Simulation summary

Within TASK, an As vacancy plus H close to the interface between Al₂O₃ and the cation-terminated (001) face of In₀.₅Ga₀.₅As (4.9 Å deep in In₀.₅Ga₀.₅As, from interface 1 at its cation-terminated top (001) face bordering Al₂O₃) (remark: one site in one model; a metastable level in HSE06; the same calculation in HSE06 missed its lab check) is found to have a Fermi level position above the In₀.₅Ga₀.₅As VBM where the stable charge state changes between +2 and +1 of 0.25 eV. Within HISS, an In vacancy in the interfacial region of pseudomorphic In₀.₅Ga₀.₅As on InP(001) (8.1 Å inside the In₀.₅Ga₀.₅As layer from interface no. 1, 4-fold As coordination) (remark: one site in one model; a metastable level in HSE06; the defect moves or rebonds away from this site; the same calculation in HSE06 missed its lab check) is found to have a Fermi level position above the In₀.₅Ga₀.₅As VBM where the stable charge state changes between +3 and +2 of 0.45 eV and a Fermi level position above the In₀.₅Ga₀.₅As VBM where the stable charge state changes between 0 and -1 of 0.24 eV.